Rh 4-mer on Si(111) with a complete CH3 termination of one CH3 on every top Si atom, minimum-energy configuration found, non-reacted with the surface by PBEsol (remark: the same calculation in r2SCAN+rVV10 missed its lab check; rests on an intact structure that is metastable against reacting with the surface) => formation energy per atom with respect to bulk metal 3.18 eV, per-atom atomization energy of the supported cluster, to free atoms and the bare surface 3.49 eV